1. tetragonal ordered Si0.5Ge0.5 (space group I-4m2, no. 119), uniaxially strained by +1% along [110]: Tersoff (force field) lowest zone-center optical phonon frequency (negative if imaginary) 143.9 1/cm
2. CsCl-type indium monoselenide: DFT (LDA) average v_F 7.649 10⁵ m/s
3. tetragonal TiTaRuCo (space group P4mm, no. 99), +1% (110) biaxial strain: DFT-PBE near-Fermi-level density of states (DOS, window half-width ≈ 0.2 eV) 0.689 states/eV per atom, degree of spin polarisation around E_F 30.05 %, largest on-site spin moment 1.313 μB, strain energy E_s 2.749 meV atom⁻¹, average of the two in-plane principal stresses (tension taken as positive) 3.125 GPa
4. monoclinic ordered W0.125Mo0.875N (space group Cm, no. 8), +1.5% (010) biaxial strain: DFT-r2SCAN a 10.19 Å, b-axis length 5.679 Å, lattice parameter c 5.718 Å, ρ_calc 9.707 g/cm³, mean nearest-neighbor separation 2.166 Å, d_min(Mo–first shell) 2.133 Å
5. rhombohedral NaBiZr2O6 (space group R3, no. 146), -2% (10-10) biaxial strain: DFT-r2SCAN strain energy E_s 7.102 meV atom⁻¹, average of the two in-plane principal stresses (tension taken as positive) -4.246 GPa
6. Cd7S2Se5 (space group Immm), Immm order with 29% unlike pairs: PET-MAD-S 1.6 (machine-learned potential) atomic volume 22.1 Å³ per atom
7. rhombohedral Cd2Hg3S3Se2 (space group R3m, no. 160): MACE-MPA-0 (machine-learned potential) elastic stiffness coefficient c44 11.69 GPa
8. trigonal MgCdZn2O4 (space group P3m1, no. 156): TPSS theoretical lowest direct bandgap 0.473 eV
9. SnGe (space group P2): DFT-PBEsol theoretical band gap 0.00 eV
10. monoclinic Ga7BP8 (space group Pm, no. 6), using the Ga7BAs8 cell parameters: HSE06@PBE theoretical band gap 1.53 eV
11. orthorhombic Y3NbO7 (space group Cmmm, no. 65), external pressure of 10 GPa: PW91 atomic volume 12.9 Å³ per atom
12. orthorhombic palladium chloride (space group Pnnm, no. 58), using the CrCl2 cell parameters: DFT-PBE near-Fermi-level density of states (DOS, window half-width ≈ 0.4 eV) 0.471 states/eV per atom
13. SrCeO3 (space group P3m1), +2.4% biaxial strain in the (0001) plane, other dimensions held: DFT-PBE (remark: doubtful) distance from Sr to its farthest first-shell neighbor 2.892 Å
14. trigonal Cd3S2Se (space group P3m1, no. 156), +2% [0001] uniaxial strain, lateral dimensions fixed: DFT-PBEsol strain energy E_s 2.495 meV atom⁻¹, uniaxial stress σ (positive in tension) 1.807 GPa
15. monoclinic CoNi3Si4 (space group Pm, no. 6), +3% (010) biaxial strain: DFT-PBE a 5.382 Å, b-axis length 3.079 Å, lattice parameter c 5.899 Å, ρ_calc 5.901 g/cm³, mean nearest-neighbor separation 2.300 Å, d_min(Ni–first shell) 2.295 Å
16. orthorhombic ordered Zr0.5Ti0.5Ge (space group Amm2, no. 38), -2% (001) biaxial strain: AM05 near-Fermi-level density of states (DOS, window half-width ≈ 0.2 eV) 0.386 states/eV per atom